When perovskite BaTiO3 with 2 Pb for Ba in 8 formula units (one quasi-random cell, stress-free, space group Cm, pseudocubic axes a ≤ b ≤ c, single domain at 0 K and fixed strain) is calculated with DFT-PBEsol (remark: the same calculation in r2SCAN+rVV10 missed its lab check; seems to include a switch that may be irreversible; the cell is polar, so this may be a frozen ferroelectric's response), the differential permittivity along b averaged over fields from −1 to +1 MV/cm is 264, the induced dipole moment per unit volume along b at 1 MV/cm (dielectrically stiffer sense) is 8.83 μC/cm², the energy stored per unit volume in a 1 MV/cm field along the stiffer of the ±b directions is 3.95 J/cm³, the change in polarization on applying 1 MV/cm along the softer of the ±b directions is 37.77 μC/cm² and the stored energy density at 1 MV/cm along the b axis for the softer field polarity is 7.31 J/cm³.